Computed values

formula & case & method & remark & result \\
\hline
Pca21-Hf0.5Zr0.5O2 (bulk) & ordered alloy, at +2% biaxial strain in its (111) plane & HSE06 on r2SCAN+rVV10 geometries & not checked against measurements & calculated energy gap 5.7 eV \\
orthorhombic Pca2₁ HfO2 & (011) thin film, +3% biaxial misfit strain, collective polarization reversal with O²⁻ moving across the cation layers, via space group Pbcm & HSE06 on r2SCAN+rVV10 geometries & - & calculated energy gap (at the transition state) 5.9 eV \\
HfO2:Y,Sc (P21/c monoclinic), Y on 6.25% and Sc on 6.25% of cation sites, compensating vacancies on 3.12% of O sites & no applied stress, one SQS realization with cell contents Hf28Y2Sc2O62 & HSE06 & not checked against measurements & calculated energy gap (counting any defect levels) 5.5 eV \\
a (111) superlattice of perovskite SrTiO3 and LaScO3 & 2 and 2 cation planes in turn, stress-free, space group P1 & HSE06 on r2SCAN+rVV10 geometries & not checked against measurements & calculated energy gap 4.5 eV \\
stack of MoSe2, MoSe2 and WSe2 (bottom to top) in AbA BcB AbA stacking & stacking sequence read from the bottom up, capital letters denote anions, lattice-matched by strain & rev-vdW-DF2 & not checked against measurements & calculated energy gap 1.0 eV \\
polar orthorhombic (Pca21) ZrO2 with Ba on 3.12% of the cation sites and compensating vacancies on 1.56% of the O sites & (111) film, ε_xx = ε_yy = +2%, single SQS cell (Zr31BaO63) & HSE06 on r2SCAN+rVV10 geometries & not checked against measurements & calculated energy gap (counting any defect levels) 5.3 eV \\
Sr-deficient perovskite SrHfO3 with 1 Sr-site vacancy and 2 Sr-site La per 8 f.u. & cell relaxed to zero stress, most favorable configuration found, in space group Pm & DD-PBE0 on r2SCAN+rVV10 geometries & not checked against measurements & calculated energy gap 6.4 eV \\
monoclinic HfO2, space group P21/c, doped with strontium (3.12% of cation sites) and containing 1.56% compensating oxygen vacancies & epitaxially strained to the (111) plane of the polar phase at +2% biaxial strain, in its own lowest-energy orientation, single Hf31SrO63 SQS & LDA & not checked against measurements & calculated energy gap (counting any defect levels) 3.6 eV \\
tetragonal (P42/nmc) phase of ZrO2 doped with Be on 6.25% of cation sites, with 3.12% of the O sites vacant for charge compensation & no applied stress, one SQS realization with cell contents Zr30Be2O62 & HSE06 on r2SCAN+rVV10 geometries & not checked against measurements & calculated energy gap (counting any defect levels) 5.6 eV \\
B-substituted anatase TiO2 with 2 B on the Ti sublattice and 1 vacancy on the O sublattice per 8 f.u. & most stable configuration found, fully relaxed cell, P1 symmetry & HSE06 on r2SCAN+rVV10 geometries & not checked against measurements; the anatase cell is probably only metastable & calculated energy gap 3.7 eV \\
TiO2 anatase & P41212 structure, (001) film constrained to the SrRuO3 lattice & HSE06 on r2SCAN+rVV10 geometries & not checked against measurements & calculated energy gap 3.7 eV \\
polar orthorhombic (Pca21) HfO2 with Y on 6.25% of the cation sites and compensating vacancies on 1.56% of the O sites & (111) film, ε_xx = ε_yy = +3%, single SQS cell (Hf30Y2O63) & HSE06 on r2SCAN+rVV10 geometries & not checked against measurements & calculated energy gap (counting any defect levels) 5.1 eV \\